DFT results

## Na4La3AcSe8 [R-3m]
r2SCAN+rVV10 results
E_form: -2.01 eV per atom